Crystal & Symmetry & Case & Functional & EA [eV] & measured \\
\hline
LiPN2 & I-42d & (001) surface, ending in half a plane of N over LiP, from the bulk band edges & DFT-HSE06 & 2.13 & - \\
ordered CdTe$_{0.2}$S$_{0.8}$ & I$\bar{4}$m2 & (001) surface plane, top layer half a plane of Cd, then Te, from the bulk band edges & r2SCAN+rVV10 & 4.29 & - \\
WO$_3$ & P$\bar{4}$2$_1$m & (001) surface plane, top layer half a plane of O, then W, from the bulk band edges & DFT-r2SCAN & 6.32 & WO3 (P21/c): electron affinity = 6.4 eV \\
Ba$_3$TeS$_2$ & P$\bar{3}$m1 & (10$\bar{1}$0) surface plane, top layer half a plane of BaTe, then BaS, from the bulk band edges & DFT-HSE06 & 2.39 & - \\
SrV2O6 & C2/c & (100) surface, ending in half a plane of O over O, V, half a plane of O and Sr, from the bulk band edges & DFT-r2SCAN & 5.18 & - \\
LiYSiO$_4$ & P2$_1$/c & (12$\bar{1}$) surface plane, top layer Li, then O, O, 2 O, 2 O, O, O and LiY$_2$Si$_2$, from the bulk band edges & DFT-HSE06 & 0.65 & - \\
CaZnFe(AsO$_4$)$_2$(O$_2$) & P$\bar{1}$ & (010) surface plane, top layer Ca (out of CaFe), then O, from the bulk band edges & DFT-HSE06 & 4.38 & - \\
β-LaSc$_3$(BO$_3$)$_4$ & R32 & (11$\bar{2}$3) surface plane, top layer O, then half a plane of O, La, half a plane of B, half a plane of O, half a plane of O, BO, half a plane of Sc and O, from the bulk band edges & DFT-HSE06 & 1.15 & - \\
Zn2Fe2OTe3 & P-4m2 & (001) surface, ending in half a plane of Te over Zn, from the bulk band edges & DFT-HSE06 & 3.86 & - \\
kononovite (NaMg(SO$_4$)F) & - & (100) surface plane, top layer O, then O and NaMgSF, from the bulk band edges & DFT-HSE06 & 0.78 & - \\
Ba$_3$Mn$_2$O$_8$ & R$\bar{3}$m & (10$\bar{1}$1) surface plane, top layer half a plane of Ba, then Ba and O, from the bulk band edges & r2SCAN+U & 1.51 & - \\
bismutocolumbite (BiNbO$_4$) & - & (100) surface plane, top layer 2 O, then NbO$_2$, from the bulk band edges & DFT-r2SCAN & 3.44 & - \\